Task: estimate the r2SCAN meta-GGA result for Mg2Pd3Zn4 (C2/m) (remark: metallic, and in good metals electrons carry most of the heat).
Answer: bulk over shear modulus 2.84, longitudinal sound speed 4.56 km/s, transverse sound speed 2.23 km/s, mean sound speed 2.51 km/s, Debye temperature 304 K and minimum lattice thermal conductivity 0.83 W/(m K)

Task: estimate the r2SCAN+rVV10 result for CuAs2Se (P3m1) (remark: metallic, and in good metals electrons carry most of the heat).
Answer: bulk over shear modulus 2.03, longitudinal sound speed 3.88 km/s, transverse sound speed 2.11 km/s, mean sound speed 2.36 km/s, Debye temperature 255 K and minimum lattice thermal conductivity 0.59 W/(m K)

Task: estimate the r2SCAN meta-GGA result for HfRhP (#62) (remark: metallic, and in good metals electrons carry most of the heat).
Answer: bulk over shear modulus 2.01, longitudinal sound speed 5.62 km/s, transverse sound speed 3.07 km/s, mean sound speed 3.43 km/s, Debye temperature 414 K and minimum lattice thermal conductivity 1.1 W/(m K)

Q: What does r2SCAN+U give for Fe₇(HPO₄)₄(PO₄)₂ (#2)?
A: The bulk over shear modulus is 2.39, the longitudinal sound speed is 6.43 km/s, the transverse sound speed is 3.33 km/s, the mean sound speed is 3.73 km/s, the Debye temperature is 504 K and the minimum lattice thermal conductivity is 1.5 W/(m K).